[r2SCAN] rhombohedral Ru4SnSi3 (R3, rhombohedral), NM calculation: theoretical E_gap = 0.09 eV
[HSE06] SrCuScTe3 (Cmcm): theoretical E_gap = 0.91 eV
[r2SCAN+rVV10] orthorhombic K5Cu2Cl8 (Immm, orthorhombic): theoretical E_gap = 0.94 eV
[r2SCAN+rVV10] tetragonal ZrMnSi (P4/nmm, tetragonal): theoretical E_gap = 0.00 eV
[r2SCAN] ThFe3Ni2 (P6/mmm): theoretical E_gap = 0.00 eV
[r2SCAN0] BeCO3 (Ama2): theoretical E_gap = 9.17 eV
[HSE06] tetragonal PtHf2O6 (P4_2/mnm, tetragonal): theoretical E_gap = 2.80 eV
[r2SCAN+U] monoclinic Mn2F5 (C2/m, monoclinic): theoretical E_gap = 0.42 eV
[HSE06] KAgBi2O4 (C2/m): theoretical E_gap = 2.96 eV
[HSE06] orthorhombic Rh2TaSbO8 (Imm2, orthorhombic): theoretical E_gap = 1.59 eV
[HSE06] monoclinic Cu(OH)F (P2_1/c, monoclinic): theoretical E_gap = 4.24 eV
[HSE06] Li2MnTeSe (P42mc): theoretical E_gap = 2.56 eV
[HSE06] 3R-NbSe2: theoretical E_gap = 0.00 eV; vs measured: NbSe2 (P63/mmc): band gap 0 eV (a metal, no gap)
[PBE] orthorhombic Li2Al3B10 (Cmmm, orthorhombic): theoretical E_gap = 0.00 eV
[PBEsol] KHgBO3 (P21/m): theoretical E_gap = 2.13 eV
[r2SCAN] tetragonal Cu2ZnSiTe4 (P-42c, tetragonal): theoretical E_gap = 0.00 eV; vs measured: Cu2ZnSiTe4 (stannite, I-42m): band gap 1.47 eV (300 K, direct)
[HSE06] orthorhombic TeO2 (Pnma, orthorhombic): theoretical E_gap = 3.19 eV; vs measured: TeO2 (amorphous): optical gap 3.44 eV
[r2SCANh] trigonal Li5CuSe3 (P3m1, trigonal): theoretical E_gap = 2.62 eV
[HSE06] hexagonal CsTaS3 (P6_3mc, hexagonal): theoretical E_gap = 1.06 eV
[DD-r2SCANH with spin-orbit coupling] Li3ScBr6 (C2): theoretical E_gap = 5.64 eV
[HSE06] rhombohedral Y2SiBr2 (R-3m, rhombohedral): theoretical E_gap = 0.42 eV
[PBE] orthorhombic K2AgVSe4 (Fddd, orthorhombic): theoretical E_gap = 0.68 eV
[DD-r2SCANH with spin-orbit coupling] cubic Sr2AlSbO6 (Fm-3m, cubic): theoretical E_gap = 5.65 eV
[r2SCAN] Lu3SbF12 (R3): theoretical E_gap = 5.78 eV